Calculated properties

formula  symmetry  functional  result
SnSb3Se6  P2_1/m  r²SCAN+rVV10  states at Fermi level with spin-orbit coupling 0.32 per eV per atom
Sr2IrGe2  C2/m  r2SCAN  states at Fermi level with spin-orbit coupling 0.47 per eV per atom
YPt2Zn  R-3m  r2SCAN  states at Fermi level with spin-orbit coupling 0.37 per eV per atom; cohesive energy with spin-orbit coupling 4.90 eV/atom
filled skutterudite YbFe4Sb12  -  r2SCAN  states at Fermi level with spin-orbit coupling 0.48 per eV per atom